the midpoint of the slip by 1/6[11-2] on (111) in a random fcc Ir0.25Rh0.75 alloy, without segregation by DFT-r2SCAN (remark: not checked against measurements) => E<sub>GSF</sub> 544 mJ/m²
SiH<sub>4</sub> coadsorbed with a pre-existing CH<sub>3</sub>CH(CH<sub>3</sub>)O adlayer (4.4 per nm²) on Si-terminated C54-TiSi<sub>2</sub>(111), supercell area of 1.36 nm² by r²SCAN+rVV10//rev-vdW-DF2 (remark: the search may have missed a lower arrangement of the layer; a rough estimate, and no saddle) => energy cost of forcing the molecule through the layer, with respect to the gas 0.34 eV
amorphous InGaZnO4 of low density (5.24 g/cm³), O atom (bonded to 1 In and 2 Ga; 3.33 Å from the defect) at interstitial H (charge +1; as a hydroxyl; nearest metals Ga at 2.5 Å, Zn at 2.5 Å, Zn at 2.9 Å, In at 3.1 Å and In at 3.4 Å) by DFT-r2SCAN (remark: not checked against measurements; a learned potential made the glass; without the cell's charged background, about 0.2 eV higher per unit of positive charge; with the core hole its sign may differ) => initial-state O 1s core-level binding energy shift relative to the O average in the defect-free film 0.00 eV, ΔE<sub>B</sub>(O 1s, initial state) with respect to the same site in the defect-free cell -0.03 eV
Mo(acac)3* + O* → Mo(CH<sub>3</sub>C(O)CC(CH<sub>3</sub>)O)(acac)2* + OH* on Mo(110), acac: acetylacetonate by RPBE//rev-vdW-DF2 (remark: this method puts whole depositions too far uphill) => reaction energy E<sub>rxn</sub>, non-interacting separate adsorbates 1.15 eV
tetragonal Hf<sub>0.5</sub>Zr<sub>0.5</sub>O<sub>2</sub> in P42/nmc with W at 6.25% of the cation sites and cation vacancies at 3.12% of the cation sites for charge neutrality, unstressed, disorder represented by a single Zr<sub>15</sub>Hf<sub>14</sub>W<sub>2</sub>O<sub>64</sub> quasirandom cell by r²SCAN+rVV10 (remark: the tetragonal cell is distorted, and is tetragonal only on average) => V per cation 33.56 Å3
the gas-phase reaction Ga(OtBu)3 + H2S → Ga(OtBu)2(SH) + tBuOH by transition-state theory on r²SCAN-D4//PBE0-D3(BJ) (remark: not checked against measurements; the saddle lies below the separated products; the reactants first form a complex; the barrier from the reactants' complex may be much higher) => log10(k<sub>obs</sub>/s⁻¹) under pseudo-first-order conditions, 100 Pa co-reactant, 200 °C 5.8, log10(k<sub>obs</sub>/s⁻¹) under pseudo-first-order conditions, 100 Pa co-reactant, 300 °C 5.1, log10(k<sub>obs</sub>/s⁻¹) under pseudo-first-order conditions, 100 Pa co-reactant, 400 °C 4.7
gaseous Rh(allyl)3, name: tris(allyl)rhodium by ωB97M-V without VV10//ωB97X-D3(BJ) => dipole moment μ 0.41 D
production of NH<sub>2</sub>⁻ plus IrCl by dissociative attachment of a free electron to vapor-phase IrCl(NH<sub>2</sub>) by PBE0-D3(BJ)//ωB97X-D3(BJ) (remark: not checked against measurements; a ground state's spin is unsure) => minimum energy thermochemically required for the reaction at 0 K 2.92 eV
CaSi2 in R-3m, interstitial Cl by RPBE + defect scattering theory (remark: not checked against measurements; a host atom left its site as it relaxed) => direction-averaged residual resistivity per atomic percent in the dilute limit 102 μΩ cm per at.%
TiO<sub>2</sub> in its rutile form, (101) film at +0.5% biaxial strain, space group P1, the ideal rutile cell's axes, single domain at 0 K and fixed strain by r²SCAN+rVV10 with PBEsol's Born charges and ε∞ (remark: this method missed its lab check; its symmetry isn't settled; undoped rutile TiO2 comes out much too soft) => out-of-plane dielectric constant between fields of ±1 MV/cm 291, induced out-of-plane polarisation at a field of 1 MV/cm, in the stiffer sense 25.58 μC/cm2, energy stored per unit volume at a through-thickness field of 1 MV/cm of the stiffer polarity 10.47 J/cm³
amorphous Si3N4 with 4.3 NH2 and 4.3 NH per nm², reaction N-H* + SiH3(nBu) → N-SiH2(nBu)* + H2 (SiH3(nBu) = butylsilane), 1.16 nm² cell by HSE06-D3(BJ)//r²SCAN+rVV10 (remark: r2SCAN+rVV10 missed its lab check on barriers; its edge-sharing tetrahedra may be unusually reactive; one patch of a glass that a learned potential made; the slab has a lower form) => reaction barrier from the adsorbed state 1.55 eV, E<sub>TS</sub> − E(separated reactants) 0.74 eV
transition state of the gas-phase reaction WF6 + SiH3OSiOSiH3 → W(SiF(OSiH3)2)F5, singlet path; second reactant: a molecular model of a twofold Si, which is a silylene; surface modeled: silica by ωB97X-D3(BJ) => absolute frequency of the imaginary mode 70 cm^-1, sum of Hirshfeld charges on the atoms of the first reactant -0.35 e
amorphous In-Ga-Zn oxide (In:Ga:Zn = 5:1:6), nearest metal to an H on metal at an O vacancy holding one H (charge -1; with two electrons trapped on metals) by r²SCAN ΔSCF (remark: not checked against measurements; a learned potential made the glass; without the cell's charged background, about 0.2 eV higher per unit of positive charge; most sites may ionize in a larger cell; some sites aren't minima in HSE06; some sites include a lasting rearrangement of the glass; most sites are probably less stable than at charge +1) => mean Ga 2p core-level binding-energy shift over 4 Ga sites (relative to the Ga mean in the defect-free film) 0.12 eV, ΔE<sub>B</sub>(Ga 2p) relative to the Ga average in the defect-free film (minimum of 4 Ga sites) -0.14 eV, shift in Ga 2p core-electron binding energy (ΔCEBE) from the Ga average of the film without defects, maximum of 4 gallium sites 0.52 eV
model SiOCH: methylated a-SiO<sub>2</sub>, 2.8 Si-CH<sub>3</sub> nm⁻², 1.4 OH nm⁻², SiH4 adsorbed, surface cell area 1.45 nm² by optB88-vdW//r²SCAN+rVV10 (remark: not checked against measurements; one patch of a glass that a learned potential made; the slab may have a lower form) => molecular adsorption energy (negative if bound) -0.42 eV
clean Si(001)-2×1, with one C atom in the nearest like top site that isn't bonded to the site, reaction SiH3CH3(g) → SiH2CH3* + H* (dissociative adsorption) at the two atoms of one dimer (bare Si and bare Si), 2.36 nm² cell by RPBE//r²SCAN+rVV10 (remark: r2SCAN+rVV10 missed its lab check on barriers) => energy barrier measured from the adsorbed state 0.27 eV, saddle-point energy relative to the separated reactants 0.22 eV, E<sub>a</sub>,rev 1.93 eV
hydrogenated amorphous silicon carbide (SiC:H) with 42% H (modelled as Si40C44H60), reaction Si-Si + HCl → Si-Cl + H-Si of one molecule with one Si-Si bond, at one 2.39 Å bond picked as typical, with the attacked Si bonded to 1 H, 2 C and 1 Si, and the leaving Si to 2 C and 2 Si at angles of 95°, 115° and 130° to the bond, before the molecule comes by r²SCAN+rVV10 (remark: the glass is a bond-switching model) => attacked-Si Bader charge 2.00 e, q<sub>Bader</sub>(leaving Si) 1.65 e
Cl2 adsorbed on bare β-Ga2O3(010), coverage 0.73 per nm², intact by r²SCAN+rVV10 (remark: not checked against measurements; the surface is metastable, as it has a lower form; at best metastable, as a reacted form is lower in r2SCAN+rVV10) => binding energy to the surface (negative if bound) -0.88 eV
(0001)-oriented α-Al<sub>2</sub>O<sub>3</sub> with a hydroxylated surface (15.3 bridging OH sites/nm²), ordered monolayer of the silanetriol C11H26O4Si (O-H* + R-Si(OH)3 → O-Si(OH)2R* + H2O, R = 11-hydroxyundecyl), packing density 3.41 molecules/nm², 2 per supercell by rev-vdW-DF2 (remark: the silanes aren't cross-linked) => number of gauche torsions along the tails, N<sub>g</sub> 0 per cell, mean molecule–substrate bond count 1 per molecule, mean bond length between adsorbate Si and surface O 1.65 Å
bare TiN(100), ordered monolayer of the alkyne C6H10 (R-C≡CH → RCC* + ½ H2, R = butyl) by r²SCAN+rVV10 on rev-vdW-DF2 geometries (remark: this kind of calculation missed its lab check) => surface coverage that minimizes the energy per molecule (out of 3.2, 3.74 and 4.48) 3.20 molecules/nm²
baddeleyite-type HfO<sub>2</sub>, complex formed by a titanium atom occupying a hafnium lattice site and an oxygen vacancy, charge 0, spin 1, on the O site with 3 Hf at a mean 2.08 Å, about C1 symmetry, nucleus: Ti with 6 O at 2.04 to 2.26 Å, part of the defect and with the most spin by r²SCAN on HSE06 geometries => Voronoi spin population of the atom 1.270 electrons
wurtzite AlN with 8.33% Zn and 8.33% Si on the cation sublattice, biaxially strained (-1%) (0001) film, single Al<sub>40</sub>Zn<sub>4</sub>Si<sub>4</sub>N<sub>48</sub> SQS, coherent polarization reversal through the layered hexagonal phase by HSE06 on r²SCAN+rVV10 geometries (remark: not checked against measurements) => polarization switching barrier 529.9 meV per formula unit
amorphous indium gallium zinc oxide with an atomic ratio of In:Ga:Zn = 3:1:2, Zn atom (bonded to 4 O; to 5 O without the defect; 2.64 Å from the defect) at interstitial H (charge -1; as H on metal; nearest metals In at 1.8 Å, In at 2.1 Å, Zn at 2.6 Å, Ga at 3.1 Å and In at 3.2 Å) by DFT-r2SCAN (remark: not checked against measurements; a learned potential made the glass; usually not the lowest form at this charge; without the cell's charged background, about 0.2 eV higher per unit of positive charge; with the core hole its sign may differ) => initial-state Zn 1s core-level binding energy shift relative to the Zn average in the defect-free film 0.32 eV, ΔE<sub>B</sub>(Zn 1s, initial state) with respect to the same site in the defect-free cell 0.48 eV
clean Ru(0001) surface, reaction Hf(NMe2)4 → Hf(NMe2)3* + NMe2* (Hf(NMe2)4 = tetrakis(dimethylamido)hafnium) at a full inhibitor layer of 2,2,6,6-tetramethyl-3,5-heptanedione (enol) (bound by Hthd → C11H19O2* + ½ H2; 1.9 per nm²), 1.57 nm² surface unit cell, gas-phase pressure of 10 Pa by transition-state theory on optB88-vdW//r²SCAN+rVV10 (remark: not checked against measurements; from a constrained structure, not a true saddle; with estimated vibrations) => common logarithm of the forward reaction rate coefficient (per second, from the adsorbed state) at 250 °C -39.5
rutile-structured TiO<sub>2</sub> with Ti-site Zr substitution (6 in 8 f.u.), one SQS supercell relaxed to zero stress, Cm symmetry by DD-PBE0 on r²SCAN+rVV10 geometries (remark: not checked against measurements) => theoretical energy band gap 4.4 eV